Formula, Space group, Case, Functional, Remark, (+1/-1) transition level above the valence band [eV], (+1/-1) transition level below the conduction band [eV], (-1/-3) transition level above the valence band [eV], (-1/-3) transition level below the conduction band [eV]
Ag₂In₂Te₃S, "C2, no. 5", indium vacancy, r²SCAN+rVV10 with HSE06 band edges, further charges may be stable, 0.17, 0.89, 0.90, 0.16